Calculated properties

Calculations on AlP cluster AlCl2(H2O)-PH2, first transition state of aqueous Al-P bond oxidation by H2O2 (3 further explicit waters, etchant at 1 mol/L, multistep oxidation; at this point: 3 H transfers) with ωB97M-V/SMD//B3LYP-D4 yield an Al-P Wiberg bond order (bond to the leaving group) of 0.61, an intrinsic atomic orbital partial charge on the central aluminum atom of 1.05 e and a charge of the departing P atom in the intrinsic atomic orbital basis of -0.05 e.